crystal	symmetry	case	functional	result
monoclinic ordered Cd₁.₅Zn₀.₅SnO₃	C2	-	DFT (r2SCAN)	average electron effective mass 1.09 mₑ
Ni7Ge	Fm-3m	+3.6% biaxial strain in the (001) plane	PBEsol+DMFT	maximum long-time d-shell magnetic moment in the paramagnetic phase 0.309 μ_B; max. d-shell μ_inst 1.045 μ_B; quasiparticle mass enhancement 1/Z 2.045